DFT results

formula; symmetry; case; method; remark; result
InAl5N5P; No. 156; neutral P_{Al} defect (site 5 of 5), vs. pure elements, 48 atoms/cell; GGA-PBEsol; -; formation energy 4.52 eV
Sc6In2O; No. 225; Pb_{In} defect, substitution level 1/8; r²SCAN; -; electronic DOS in a window of about ±0.4 eV centered on the Fermi energy 1.050 states/eV per atom
FeCr2Se4; C2/m; (010) surface, 3.6 Å film; r²SCAN; -; "electronic DOS in a window of about ±0.2 eV centered on the Fermi energy 0.333 states/eV per atom; spin polarization around the Fermi energy 78.39 %; maximum site-projected spin moment 3.369 μB"
ordered Hf0.75Zr0.25S2; No. 166; -; HSE06+D3; -; calculated band gap 1.80 eV
BiSeBr; No. 156; 2D form, 2 layers thick; HLE17; doubtful; conduction band minimum below the vacuum level 5.53 eV
CaAl2Te4; No. 66; -; r²SCAN; -; "calculated width of the largest electronic gap close to E_F 1.815 eV; calculated energy separation between the highest filled and lowest empty states 1.815 eV"
TiWN2; No. 156; neutral V_{N} defect (next to 4 Ti), 32-atom host supercell; GGA-PBEsol; -; electronic DOS in a window of about ±0.4 eV centered on the Fermi energy 0.592 states/eV per atom
(010) Na3Sr2CaSb2Bi surface; No. 38; 13.9-Å-thick slab; HISS; doubtful: it includes the strain energy of another functional's geometry; surface formation energy 0.65 J/m^2
4H-Ag; P63/mmc; As substituting for Ag (site 2 of 2), 1 in 36; r²SCAN; -; electronic DOS in a window of about ±0.4 eV centered on the Fermi energy 0.269 states/eV per atom
2H-WS2; -; Y_{W} defect, substitution level 1/8; rVV10; -; energy of substitution 0.79 eV
Sn3GeSi10; No. 160; neutral V_{Si} defect (site 4 of 10), vs. pure elements, 42 atoms/cell; r²SCAN; doubtful: a label or description may not fit the structure that was computed; formation energy 3.53 eV
GaAl4NAs4; No. 8; -; GGA-PBEsol; -; "arithmetic mean of the Voigt and Reuss shear moduli 44.78 GPa; VRH Young's modulus 113.8 GPa; Voigt-Reuss-Hill Poisson ratio ν_VRH 0.271"
ZnMoO4; No. 12; neutral V_{Mo} defect (site 2 of 2), 24-atom host supercell; HSE; -; "average displacement of first-nearest-neighbor atoms away from the defect site -0.725 angstrom; largest displacement of a host atom 1.988 angstrom"
(001) ZrAg4 surface; No. 71; 7.3-Å-thick slab; GGA-PBEsol; -; electronic DOS in a window of about ±0.2 eV centered on the Fermi energy 0.468 states/eV per atom
Fe2Pt3Ni3; I4122; neutral Fe vacancy, 32-atom cell; HISS; -; "electronic DOS in a window of about ±0.4 eV centered on the Fermi energy 0.248 states/eV per atom; spin polarization around the Fermi energy -16.64 %; net spin magnetization integrated over the cell 38.74 μB; maximum site-projected spin moment 3.658 μB"
MgCr2Te4; No. 141; Zn_{Cr} defect, substitution level 1/8; GGA-PBEsol; -; energy of substitution 0.24 eV